α-cristobalite SiO2(101) with 4.9 Si-CH3 per nm², C atom (in C5H8O2; bonded to O and 2 C, and to C of the surface) of reacted acetylacetone (enol) (turned into C6H11O2 (with CH3 from the slab, on Si)), coverage 0.61 per nm²
functional: r²SCAN on r²SCAN+rVV10 geometries
remark: other products may be lower
Bader effective charge of carbon in the ground state: 0.47 e
QTAIM charge of C in the presence of the core hole, including the hole's charge: -0.59 e
extra electrons in the adsorbate's Bader volumes with the core hole relative to the ground state (overestimate of charge transfer): 0.63